compound	symmetry	method	remark	top optical phonon [cm⁻¹]
Mn₅Ga₃	I4/mcm	MACE-MPA-0 (machine-learned potential)	without LO-TO splitting	249